First-principles data

intermetallic LaNiAl₉ [P6₃/mmc]
functional: DFT-r2SCAN
bulk modulus: 87 GPa

intermetallic CrNiAl₂ [P4/mmm]
functional: DFT-r2SCAN
resistivity times mean free path along worst axis: 19.1 ×10⁻¹⁶ Ω m²

intermetallic CeRuSn [C2/m], ruthenium-99 Mössbauer spectra
functional: DFT-r2SCAN
isomer shift against Ru metal (Ru): -0.49 mm/s
quadrupole coupling (Ru): 1.78 mm/s
field gradient Vzz (Ru): 23.0 ×10²¹ V/m²
field gradient's asymmetry (Ru): 0.10

Cs₄Th₃PuS₈ (cesium thorium plutonium sulfide) [R3̄m]
functional: r2SCAN+rVV10
field gradient Vzz (Th): 12.8 ×10²¹ V/m²
field gradient's asymmetry (Th): 0.26
quadrupole coupling size (Th): 963 MHz
highest NQR line (Th): 285 MHz

Mg₂RhSi₃ (magnesium rhodium silicide) [P6₃/mmc]
functional: DFT-r2SCAN
energy of formation: -0.30 eV per atom

Dy₃ReO₇ (dysprosium rhenium oxide) [C222₁]
functional: DFT-HSE06
remark: 4f levels left out
calculated least direct gap: 1.86 eV

Hf₅In₃P (hafnium indium phosphide) [P6₃/mcm]
functional: DFT-r2SCAN
reflectance (450 nm): 46 %
reflectance (550 nm): 49 %
reflectance (633 nm): 52 %
reflectance (650 nm): 52 %

C₁₃H₆Br₂ClN₂O₃Re [P1̄]
functional: r2SCAN+rVV10
electrons per atom (filled shells, N 2p): 3.4
band centre from the valence band top (filled shells, N 2p): -5.35 eV
electrons per atom (filled shells, H 1s): 0.7
band centre from the valence band top (filled shells, H 1s): -6.41 eV
electrons per atom (filled shells, Br 4p): 5.0
band centre from the valence band top (filled shells, Br 4p): -2.68 eV